According to HSE06 hybrid DFT, thallium cadmium fluoride (TlCd<sub>2</sub>F<sub>5</sub>) (space group Cmcm) has a calculated band gap of 4.32 eV.

According to r2SCAN+rVV10, the 119Sn Mössbauer resonance in strontium tin selenide (Sr<sub>3</sub>SnSe<sub>4</sub>) (space group P4/mmm) has an isomer shift against CaSnO3 or SnO2 (Sn) of 3.84 mm/s, a quadrupole splitting (Sn) of -0.10 mm/s, a field gradient Vzz (Sn) of 1.21 ×10²¹ V/m² and a field gradient's asymmetry (Sn) of 0.00.

According to r2SCAN+rVV10, RbAg2VBr8 (space group P-1) has an energy above hull of 43 meV/atom, a cohesive energy of 2.85 eV/atom and a density of 4.82 g/cm³.

According to r2SCAN meta-GGA, Y<sub>6</sub>As<sub>3</sub>P<sub>2</sub>Se (space group C2/m) has a width of hyperbolic range of 0.00 eV and a mean interband ε2 from 800 to 2500 nm of 0.44.